First-principles data

We ran PBEsol + Boltzmann transport with a constant mean free path on cubic Laves phase Os₂La (r2SCAN lattice parameters and atomic positions) (remark: the same calculation in r2SCAN missed its lab check) and found that its ordinary weak-field Hall coefficient at 295 K (negative if electron-like) is 2.64 ×10⁻¹⁰ m³/C.
We ran r2SCAN+rVV10 on a loss peak (mostly the Si-H stretch of SiH bonded to two Ge and Si) in the infrared difference spectrum (after less before, reacting groups only, field normal to the surface, 20 cm-1 line width) of the step Si-H* + Hf(NMe2)4 → Si-Hf(NMe2)3* + HNMe2 on hydrogen-covered (100) face of Si₀.₅Ge₀.₅ (2×1 phase, one H bound to each dimer atom) (simulation cell of 1.2 nm²) (remark: one random arrangement of the alloy; the product may have lower forms) and found that its harmonic wavenumber is 2161 cm-1.
We ran LAK on r2SCAN geometries on an In atom (bonded to 5 O; 3.81 Å from the defect) at interstitial H (charge -1; as H on metal; nearest metals In at 1.9 Å, In at 2.0 Å, Ga at 3.2 Å, Ga at 3.3 Å and In at 3.3 Å) in a-InGaZnO (In:Ga:Zn = 2:1:1) (remark: such values missed their lab check, which had only other elements; a learned potential made the glass; usually not the lowest form at this charge) and found that its quadrupole coupling C_Q of ¹¹⁵In is 203 MHz.
When an O atom (bonded to O and 3 Mg of the surface) of reacted atomic O (turned into HO2 (with OH from the slab, on Mg)) on hydroxylated (111)-oriented MgO slab with 13.1 bridged OH groups per nm² (coverage = 1.09/nm2) is calculated with PBEsol ΔSCF on r2SCAN+rVV10 geometries (remark: not checked against measurements; other products may be lower; less sure, as electrons probably drifted into a level that the hole pulls down), the core-level O 1s binding-energy shift (relative to O bonded to 2 H in gaseous H2O) is -4.93 eV.